Computed values

| Compound | Symmetry | Theory | Result |
|---|---|---|---|
| CsNiUTe3 | Cmcm | r2SCAN+rVV10 | mean Cs Bader volume 38.1 Å³; mean Ni Bader volume 16.2 Å³; mean U Bader volume 22.1 Å³; mean Te Bader volume 42.6 Å³ |
| SrSnTe$_3$ | Pnma | r2SCAN+rVV10 | mean Sr Bader volume 20.4 Å³; mean Sn Bader volume 22.3 Å³; mean Te Bader volume 39.5 Å³ |
| PbAl$_2$Sb$_2$O$_7$ | R32 | r2SCAN | mean Pb Bader volume 23.2 Å³; mean Al Bader volume 3.5 Å³; mean Sb Bader volume 22.7 Å³; mean O Bader volume 17.1 Å³ |
| SrPd$_4$SbAs$_2$ | P4/mmm | r2SCAN | mean Sr Bader volume 18.0 Å³; mean Pd Bader volume 19.7 Å³; mean Sb Bader volume 19.2 Å³; mean As Bader volume 20.9 Å³ |
| Ag$_3$ZrF$_7$ | Cm | r2SCAN | mean Ag Bader volume 18.8 Å³; mean Zr Bader volume 9.7 Å³; mean F Bader volume 13.3 Å³ |
| Ba$_3$Sr$_3$Sb$_4$As$_2$ | P$\bar{6}$2m | r2SCAN+rVV10 | mean Ba Bader volume 30.5 Å³; mean Sr Bader volume 22.7 Å³; mean Sb Bader volume 51.5 Å³; mean As Bader volume 41.8 Å³ |
| AlB2-type TiB2 | P6/mmm | r2SCAN | mean Ti Bader volume 8.3 Å³; mean B Bader volume 8.6 Å³ |
| C15 CaPd$_2$ | Fd$\bar{3}$m | r2SCAN | mean Ca Bader volume 13.6 Å³; mean Pd Bader volume 21.4 Å³ |
| Ag$_2$CuRhO$_4$ | P2/m | r2SCAN+U | mean Ag Bader volume 18.7 Å³; mean Cu Bader volume 9.3 Å³; mean Rh Bader volume 10.7 Å³; mean O Bader volume 10.8 Å³ |
| TiCuAl2 | P4/mmm | r2SCAN | mean Ti Bader volume 11.3 Å³; mean Cu Bader volume 17.7 Å³; mean Al Bader volume 14.4 Å³ |
| KLi$_4$NbO$_5$ | P$\bar{1}$ | r2SCAN | mean K Bader volume 18.7 Å³; mean Li Bader volume 2.9 Å³; mean Nb Bader volume 9.3 Å³; mean O Bader volume 15.9 Å³ |
| CaAu$_7$Ga$_2$Sn$_2$ | Cmmm | r2SCAN | mean Ca Bader volume 12.4 Å³; mean Au Bader volume 23.0 Å³; mean Ga Bader volume 13.4 Å³; mean Sn Bader volume 20.7 Å³ |
| Sc$_2$FeGa$_3$ | P6$_3$/mmc | r2SCAN | mean Sc Bader volume 12.1 Å³; mean Fe Bader volume 16.7 Å³; mean Ga Bader volume 19.4 Å³ |
| CdI2-type nickel(IV) oxide | - | r2SCAN+U+rVV10 | mean Ni Bader volume 6.7 Å³; mean O Bader volume 11.1 Å³ |
| SrLa3Ni | Pm-3m | r2SCAN | mean Sr Bader volume 29.9 Å³; mean La Bader volume 41.9 Å³; mean Ni Bader volume 31.4 Å³ |
| Th$_2$BeC$_2$ | I4/mmm | r2SCAN | mean Th Bader volume 21.7 Å³; mean Be Bader volume 3.9 Å³; mean C Bader volume 19.1 Å³ |